formula, space group, system, theory, remark, γ_surf [J m-2]
ordered Ba0.5Ca0.5F2(11-20) surface, "R-3m, No. 166", 4.2 Å film, PBE, -, 0.3
Al2GaP2As(010) surface, "Imm2, No. 44", 5.9 Å film, MACE-MPA-0 (machine-learned potential), -, 0.7
indium selenide (InSe), "Pnnm, No. 58", "(010) slab, 5.5 Å film", MACE-MPA-0+D3(BJ) (machine-learned potential), -, 0.5
ordered In0.75Ga0.25Te(100) surface, "I-42m, No. 121", 4.1 Å film, PBE, doubtful: it includes the strain energy of another functional's geometry, 0.2
delta-AuSn(10-10) surface, "P6_3/mmc, No. 194", 3.8 Å film, PBE, -, 0.4
ordered AlP0.5As0.25Sb0.25(11-20) surface, "R3m, No. 160", 4.0 Å film, PBE+D3(BJ), doubtful: it includes the strain energy of another functional's geometry, 0.8
Co-Fe compound CoFe, "P-6m2, No. 187", "(11-20) slab, 8.6 Å film", MEAM (force field), -, 2.3
tantalum nitride (TaN), "P6_3/mmc, No. 194", "(10-10) slab, 7.6 Å film", PBE, -, 2.2
rutile GeO2(110) surface, "P4_2/mnm, No. 136", 9.4 Å film, revPBE+D3, doubtful: it includes the strain energy of another functional's geometry, 1.3
TiHfCN, P4/mmm, "(110) surface, 9.0 Å film", PBE, -, 1.3
anti-Ruddlesden-Popper Ca4P2O(100) surface, -, 11.3 Å film, r2SCAN, -, 1.0
tantalum molybdenum nitride (TaMoN2), "P-3m1, No. 164", "(10-10) slab, 9.9 Å film", PBEsol, -, 2.3